Simulation summary

Q: What does r²SCAN give for Cs6OSe2 [P-3m1] (at 1 GPa)?
A: The electron effective mass m* is 0.43 m0.

Q: What does PBEsol+D3 give for CsRb3P2I10 [Pmm2] (remark: doubtful)?
A: The electron effective mass m* is 0.56 m0.

Task: estimate the DFT-LDA result for CdLi4N2 [C2/m] (+2.4% biaxial strain in the (0001) plane) (remark: doubtful).
Answer: electron effective mass m* 0.63 m0

Task: estimate the rev-vdW-DF2 result for AgAuCl4 (silver tetrachloroaurate) [C2/m] (on the lattice of AgAuBr4) (remark: doubtful).
Answer: electron effective mass m* 1.38 m0

Q: What does HSE06+D3 give for monoclinic benzene (C6H6) [P21/c]?
A: The electron effective mass m* is 1.42 m0.

Task: estimate the vdW-DF-cx result for GeS2 (germanium disulphide) [Ibam].
Answer: electron effective mass m* 0.60 m0

Task: estimate the TPSS result for Al2As6GaIn3 [Cm] (+2.4% biaxial strain in the (001) plane) (remark: doubtful: the gap is so narrow that the bands may be inverted).
Answer: electron effective mass m* 0.03 m0

Q: What does r²SCAN give for IrLu3O6 [R-3]?
A: The electron effective mass m* is 2.71 m0.

Q: What does HSE12s give for BiHRbY [R3m] (remark: doubtful)?
A: The electron effective mass m* is 1.47 m0.

Task: estimate the HSE06+D3 result for C4H4O2 [P21] (at 2 GPa).
Answer: electron effective mass m* 1.54 m0

Q: What does GGA-PBEsol give for AsCd2Cs4Mg2Sb3 [Fmm2] (at 1 GPa) (remark: doubtful: the gap is so narrow that the bands may be inverted)?
A: The electron effective mass m* is 0.19 m0.

Q: What does vdW-DF-cx give for tetradymite-type Bi2Se2Te (+4.5% biaxial strain in the (11-20) plane)?
A: The electron effective mass m* is 0.15 m0.